According to PBE+D3(BJ), Zn2PBr in R3m (+1% biaxial strain parallel to (0001)) has a lowest Γ-point phonon frequency excluding acoustic modes (imaginary reported as negative) of 49.25 cm-1. According to EAM (force field), CoPtNi in Imm2 (+0.75% [100] uniaxial strain) has an average volume per atom of 12.0 Å³/atom.